Computed values

Within r²SCAN, ordered Cd1.5Zn0.5SnO4 (space group Imm2) is found to have a cell parameter a of 6.311 Å, a unit cell dimension b of 6.428 Å and a lattice constant c of 9.262 Å.

An ultrathin sheet of GeSbTe (space group Pnna) (2 monolayers) was studied in HSE06+D3(BJ), where its calculated smallest valence-to-conduction band gap at the same k-point equals 1.691 eV.

Within HISS+SOC, the (100) face of Zn2NBr (space group Pna21) (t_film = 15.5 Å) (remark: doubtful: it includes the strain energy of another functional's geometry) is found to have a surface energy σ of 0.71 J/m².

The (11-20) face of BaIrSbO6 (space group P312) (t_film = 5.3 Å) was studied in BLYP, where its calculated smallest valence-to-conduction band gap at the same k-point equals 0.784 eV.

Within r²SCAN+SOC, ScHf2Si2 (space group P4/mbm) (remark: doubtful: it includes the strain energy of another functional's geometry) is found to have a ΔEf of -0.79 eV atom⁻¹.

Within PBEsol, Zn2Sn2GeO8 (space group C2/m) (remark: doubtful) is found to have a harmonic mean of the directional hole effective masses of 3.746 m_0.

The (110) surface of RuSn (space group Pm-3m) (13.6 Å film) was studied in vdW-DF3-opt1 (remark: doubtful), where its workfunction equals 4.80 eV.

A neutral Bi vacancy in BiTeS2O (space group P4/nmm) (40-site supercell) was studied in r²SCAN, where its mean density of states in a window of roughly ±0.4 eV centred on EF equals 0.238 states/eV per atom.